DFT results

* ZrSe2 monolayer supported on a polar α-In2Se3-like Ga2Se3 monolayer, 1×1-on-1×1 interface, polar layer strained to the common lattice, its dipole toward ZrSe2 relative to its dipole pointing away: r²SCAN+rVV10 (remark: not checked against measurements; rough, as the gap is nearly or fully closed) change in electrostatic potential difference (top vacuum minus bottom vacuum) 2.454 V
* monolayer H-MoTe2 on a polar monolayer of α-In2Se3, 2×2 on √3×√3 cells, rotated by 30°, the polar layer strained to fit, as the polar layer's dipole switches from away from H-MoTe2 to toward it: r²SCAN+rVV10 (remark: not checked against measurements; rough, as the gap is nearly or fully closed) change in electrostatic potential difference (top vacuum minus bottom vacuum) 2.239 V